Simulation summary

crystal	system	theory	remark	result
an O vacancy near the interface of HfO2 on GaAs(110)	4.2 Å into the amorphous HfO2 from interface 1, the upper (110) face of GaAs against HfO2, at a site bonded to 4 Hf	HSE06	one site in one model; one charge is only metastable; the defect moves or rebonds away from this site; not converged with the cell's size; a lower structure may be missing; this method missed its lab check	energy of the +2/+1 transition level relative to the valence-band edge of GaAs 2.67 eV; energy from the +2/+1 defect transition level up to the GaAs CBM -1.42 eV; (+2/+1) charge transition level above the VBM of amorphous HfO<sub>2</sub> 6.09 eV; thermodynamic transition level (+2/+1), energy below the conduction band minimum of amorphous HfO<sub>2</sub> -0.54 eV
Ga dangling bond (backed by two As and one O) with Ge in place of the Ga near the interface of Al2O3 on Ga-terminated GaAs(001)	0.7 Å into GaAs from interface 1 (cation-terminated top (001) face of GaAs, in contact with Al<sub>2</sub>O<sub>3</sub>)	HISS	one site in one model; one charge is only metastable; the same calculation in HSE06 missed its lab check	energy of the +2/+1 transition level relative to the valence-band edge of GaAs -0.14 eV
near-interface H interstitial at coherently strained Al<sub>0.25</sub>Ga<sub>0.75</sub>As on GaAs(001)	7.0 Å from interface 2 toward the GaAs bulk, bonded to 1 As and 1 Ga when q = +1, to 1 Ga when q = -1	HISS	one site in one model; a metastable level in HSE06; the same calculation in HSE06 missed its lab check	energy of the +1/0 transition level relative to the valence-band edge of GaAs 1.43 eV
P vacancy (V_P) near the heterojunction of pseudomorphic In<sub>0.5</sub>Ga<sub>0.5</sub>P with GaAs(001)	z = 0.7 Å into In<sub>0.5</sub>Ga<sub>0.5</sub>P, with z = 0 at interface 1, site surrounded by 3 Ga and 1 In nearest neighbours	HSE06	one site in one model; this method missed its lab check	energy of the +1/0 transition level relative to the valence-band edge of GaAs 0.65 eV; energy from the +1/0 defect transition level up to the GaAs CBM 0.60 eV; energy of the +1/0 transition level relative to the valence-band edge of In<sub>0.5</sub>Ga<sub>0.5</sub>P 1.01 eV; energy from the +1/0 defect transition level up to the In<sub>0.5</sub>Ga<sub>0.5</sub>P CBM 0.75 eV